Computed values

When Ga-site Pb (Pb_Ga) in GaAgPdPt in P4mm (1 out of 8) is calculated with DFT-HSE06, the density of states within about 0.4 eV of the Fermi level is 0.219 states/eV per atom.

When a neutral Ag vacancy in Ti3AgAl4 in P2/m (32-atom cell) is calculated with DFT-PBEsol, the density of states within about 0.4 eV of the Fermi level is 0.756 states/eV per atom.

When Hf2V3Mo2 in C2/m is calculated with r²SCAN+SOC, the density of states within about 0.4 eV of the Fermi level is 1.266 states/eV per atom.

We ran HSE12s on a neutral S-on-W antisite (site 2 of 2) in Nb2W2S7Te in P3m1 (36-atom cell) (remark: doubtful: the cells may differ in a second way, such as a distortion that only some of them made, so their differences needn't come from the stated change) and found that its density of states within about 0.4 eV of the Fermi level is 0.306 states/eV per atom.

When a neutral Zr-site vacancy (V_Zr) (site 2 of 2) in zirconium diselenide in P63/mmc (36-atom simulation cell) is calculated with rVV10, the density of states within about 0.4 eV of the Fermi level is 0.293 states/eV per atom.

When W3NbSe5Te3 in P1 is calculated with optB88-vdW, the density of states within about 0.4 eV of the Fermi level is 0.457 states/eV per atom.

We ran optB88-vdW on In-site Zn (Zn_In) (site 2 of 2) in In3AuPd12 in P4/mmm (1 out of 6) and found that its density of states within about 0.4 eV of the Fermi level is 0.824 states/eV per atom.

When a neutral Si vacancy (site 5 of 15) in SnSi15 in P3m1 (64-atom cell) is calculated with HSE03, the density of states within about 0.4 eV of the Fermi level is 0.077 states/eV per atom.

We ran SOGGA11 on a neutral Y-on-Sc antisite (Y_Sc) in Sc2Y3 in R-3m (35-atom simulation cell) and found that its density of states within about 0.4 eV of the Fermi level is 1.721 states/eV per atom.

When a neutral P-site vacancy (V_P) (next to 3 Cu) in CuAuCa2P2 in P-6m2 (24-atom simulation cell) is calculated with DFT-r2SCAN, the density of states within about 0.4 eV of the Fermi level is 0.272 states/eV per atom.

When Zn2Ca3Sr2 in P-1 is calculated with DFT-PBEsol, the density of states within about 0.4 eV of the Fermi level is 1.199 states/eV per atom.

When Mn substituting for V in V2Ru3 in I4/mmm (1 in 10) is calculated with HISS (remark: doubtful: the cell isn't fully relaxed), the density of states within about 0.4 eV of the Fermi level is 0.403 states/eV per atom, the spin polarisation near the Fermi level is 33.54 %, the net spin moment of the cell is 1.073 μB and the largest spin moment on one atom is 4.418 μB.

When Ce substituting for Ti in ε-Ti2N in P42/mnm (12.5% Ce) is calculated with DFT-HSE06, the density of states within about 0.4 eV of the Fermi level is 0.433 states/eV per atom.

When Ni7Pd3 in P-6m2 is calculated with DFT (LDA), the density of states within about 0.4 eV of the Fermi level is 1.627 states/eV per atom, the spin polarisation near the Fermi level is -58.74 % and the largest spin moment on one atom is 0.761 μB.

When a neutral S-site vacancy (V_S) (site 1 of 4) in MoNb2TaS8 in Pmm2 (24-atom simulation cell) is calculated with r²SCAN+D3(BJ) (remark: doubtful: the average over energy may be far from the value at the Fermi level itself, and can even change the other way), the density of states within about 0.4 eV of the Fermi level is 0.494 states/eV per atom.

We ran optPBE-vdW on In9Y2La in P4/mmm and found that its density of states within about 0.4 eV of the Fermi level is 0.470 states/eV per atom.

We ran WC on Zn4PdCa2Si3 in P-4m2 and found that its density of states within about 0.4 eV of the Fermi level is 0.314 states/eV per atom.

We ran DFT-PBEsol on Ga3Tl2Mg3 in C2/m and found that its density of states within about 0.4 eV of the Fermi level is 0.381 states/eV per atom.

When a neutral In-site vacancy (V_In) in AlInTiHf in P4mm (32-atom simulation cell) is calculated with r²SCAN+SOC, the density of states within about 0.4 eV of the Fermi level is 0.746 states/eV per atom.

When AlIr2Y3Mg3 in P31m is calculated with DFT-PBEsol, the density of states within about 0.4 eV of the Fermi level is 0.615 states/eV per atom.

We ran DFT (LDA) on a neutral B-site vacancy (V_B) in Cr5B2Ge in I4/mcm (32-atom simulation cell) and found that its density of states within about 0.4 eV of the Fermi level is 1.039 states/eV per atom.

When AlCuPtRh in F-43m is calculated with DFT-HSE06, the density of states within about 0.4 eV of the Fermi level is 0.247 states/eV per atom.

We ran GAM on a neutral Fe-site vacancy (V_Fe) (site 2 of 3) in Co6Fe5Si in Immm (24-atom simulation cell) and found that its density of states within about 0.4 eV of the Fermi level is 0.560 states/eV per atom, its spin polarisation near the Fermi level is -43.13 %, its net spin moment of the cell is 44.69 μB and its largest spin moment on one atom is 2.958 μB.

When Nb-site Ta (Ta_Nb) (site 3 of 3) in VNb5 in C2/m (1 out of 20) is calculated with DFT-HSE06, the density of states within about 0.4 eV of the Fermi level is 1.169 states/eV per atom.

When C-site N (N_C) in nickel carbide in R-3c (1 out of 8) is calculated with DFT-r2SCAN, the density of states within about 0.4 eV of the Fermi level is 0.595 states/eV per atom.

When Ga-site Pb (Pb_Ga) in Ga3U in Pm-3m (1 out of 24) is calculated with rVV10, the density of states within about 0.4 eV of the Fermi level is 1.026 states/eV per atom, the net spin moment of the cell is 0.000 μB and the largest spin moment on one atom is 2.103 μB.

We ran r²SCAN+D3(BJ) on Sb8Te3 in R-3m and found that its density of states within about 0.4 eV of the Fermi level is 0.179 states/eV per atom.

We ran AM05 on a neutral Sn-site vacancy (V_Sn) (site 2 of 3) in Sn5Pd2Mg4 in P2/m (33-atom simulation cell) and found that its density of states within about 0.4 eV of the Fermi level is 0.370 states/eV per atom.

We ran r²SCAN-L on In2Au2Pd3 in R-3m and found that its density of states within about 0.4 eV of the Fermi level is 0.342 states/eV per atom.

We ran DFT-r2SCAN on TiHf5Si6 in C2 and found that its density of states within about 0.4 eV of the Fermi level is 0.316 states/eV per atom, its shear modulus (Hill average) is 100.9 GPa, its Young's modulus (Hill average) is 249.8 GPa, its energy of mixing from TiSi and HfSi in the Cmcm structure is 12.02 meV/atom, its Poisson's ratio (Hill average) is 0.238 and its longitudinal speed of sound in a polycrystal is 5.626 km/s.

When P substituting for Se (site 1 of 3) in Nb2Mo2S5Se3 in P1 (1 in 6) is calculated with r²SCAN+D3(BJ), the density of states within about 0.4 eV of the Fermi level is 0.518 states/eV per atom.

We ran SCAN on Ni2CoMgN in P4/mmm and found that its density of states within about 0.4 eV of the Fermi level is 0.414 states/eV per atom, its spin polarisation near the Fermi level is -37.13 % and its largest spin moment on one atom is 1.554 μB.